Ta on the Ga site (2-fold site) in iron trigallide (FeGa3) (P42/mnm) (1/24 substitution) was studied in SevenNet-l3i5 (machine-learned potential), where its substitution energy E_sub equals 1.0 eV.
Vanadium on the Hf site in hafnium trisulfide (HfS3) (P21/m) (1/8 substitution) was studied in vdW-DF-cx (remark: doubtful: it includes the strain energy of another functional's geometry), where its substitution energy E_sub equals 2.6 eV.
Cl on the Br site in vacancy-ordered double perovskite cesium tellurium bromide (1/24 substitution) was studied in DFT-HSE06 (remark: doubtful: it includes the strain energy of another functional's geometry), where its substitution energy E_sub equals -0.2 eV.
Within vdW-DF, La on the Nb site (next to 5 Au and 9 Nb) in Nb3Au2 (I4/mmm) (1/15 substitution) (remark: doubtful: it includes the strain energy of another functional's geometry) is found to have a substitution energy E_sub of 0.9 eV.